SnPtO4 (Cmmm), (100) surface, 13.1 Å film
functional: rSCAN
remark: doubtful: it includes the strain energy of another functional's geometry
E_surf: 1.71 J/m2

half-Heusler TaIrGe, (110)-oriented surface, d_slab = 12.6 Å
functional: DFT (r2SCAN)
E_surf: 2.60 J/m2

Ba3MnSb2O6 (P-3m1), (10-10) surface, 15.0 Å film
functional: DFT (r2SCAN)
remark: doubtful: this method may have relaxed the cell to another structure than the given one
E_surf: 0.62 J/m2

ordered In0.5Ga0.5P (No. 8), (010)-oriented surface, d_slab = 6.0 Å
functional: hybrid DFT (HSE06)
E_surf: 0.78 J/m2

GaAl4P4As (No. 8), (010)-oriented surface, d_slab = 5.8 Å
functional: hybrid DFT (HSE06)
E_surf: 0.98 J/m2

Zn2ZrGe2 (No. 63), (100)-oriented surface, d_slab = 7.6 Å
functional: SG4
remark: doubtful: it includes the strain energy of another functional's geometry
E_surf: 1.47 J/m2

Cd4HgTe5 (Cm), (010) surface, 9.2 Å film
functional: Stillinger-Weber (force field)
E_surf: 0.56 J/m2

CaPtAs (No. 187), (11-20)-oriented surface, d_slab = 8.4 Å
functional: MACE-MPA-0 (machine-learned potential)
E_surf: 0.92 J/m2

TiMoCu (No. 129), (100)-oriented surface, d_slab = 7.8 Å
functional: r2SCAN+D3(BJ)
E_surf: 3.24 J/m2

CaAuZn3 (No. 63), (110)-oriented surface, d_slab = 10.2 Å
functional: vdW-DF3-opt2
remark: doubtful: it includes the strain energy of another functional's geometry
E_surf: 0.88 J/m2

Ca3Zn2As4 (No. 12), (010)-oriented surface, d_slab = 8.2 Å
functional: r2SCAN+SOC
remark: doubtful: it includes the strain energy of another functional's geometry
E_surf: 0.89 J/m2

LaYGeSe (R3m), (11-20) surface, 6.3 Å film
functional: PET-MAD-S 1.6 (machine-learned potential)
E_surf: 1.28 J/m2